1. ordered Hf0.5Zr0.5CoPtZn in P-4m2, lattice parameters set to HfZrCo2Ni2Zn2 values: r2SCAN meta-GGA net magnetization 0.3 μB per atom
2. AgNi2AlTe4 in I-42m: DFT-LDA electronic density of states near the Fermi level (within about 0.2 eV) 0.638 states/eV per atom
3. CoPdN3 in R3c: PET-OMAD-S (machine-learned potential) bulk modulus B 249 GPa
4. LuBiO4 in I41/a: BLYP (remark: doubtful: it includes the strain energy of another functional's geometry) enthalpy of formation -1.9 eV atom⁻¹
5. Lu6MnAs2 in P-62m: PET-OMat-S (machine-learned potential) average volume per atom 23 Å³/atom
6. LaYIn2O6 in P4/mmm: DFT (PBEsol) (remark: doubtful) harmonic average of the effective mass of holes over crystal directions 0.623 m_0
7. PtRhNiAl3 in P4mm, -1.2% uniaxial strain along [110]: SevenNet-l3i5 (machine-learned potential) strain energy per atom 0.439 meV per atom, uniaxial stress σ (positive in tension) -0.855 GPa
8. Co2PdSiO4 in Fmm2, (001) biaxial strain, ε_∥ = +3%, ε_⊥ = 0: DFT (PBEsol) net magnetization 0.8 μB per atom
9. ordered Cs0.25K0.25Na0.5MgP in I4mm: HSE06 hybrid DFT (remark: doubtful) harmonic average of the effective mass of holes over crystal directions 0.715 m_0
10. Y6FeBi2 in P-62m: vdW-DF2 net magnetization 0.1 μB per atom
11. Mg3WN4 in C2/m, biaxial ε_∥ = -0.5%, (001) plane: HSE06 hybrid DFT calculated band-gap energy 2.9 eV
12. AgZnInTe3 in Cm: MACE-MPA-0 (machine-learned potential) bulk modulus B 38 GPa
13. Zr2In in Cmcm: DFT (PBEsol) calculated band-gap energy 0.0 eV
14. V2Pt3S4Se6 in P3m1: rev-vdW-DF2 length of lattice vector a 3.605 Å, unit cell dimension c 26.44 Å, D_calc 7.196 g/cc, mean NN distance 2.469 Å
15. Sr2HfNiO6 in P4/mmm, biaxial ε_∥ = -2.25%, (110) plane: r2SCAN meta-GGA length of lattice vector a 4.003 Å, unit cell dimension c 7.589 Å, D_calc 6.948 g/cc, mean NN distance 2.068 Å, shortest Sr–neighbor distance in the first coordination shell 2.661 Å, longest center-to-vertex distance in the Sr coordination polyhedron 2.885 Å
16. ordered Mg0.5Cd0.5S in P3m1, biaxial ε_∥ = +2%, (10-10) plane: r2SCAN meta-GGA calculated band-gap energy 2.3 eV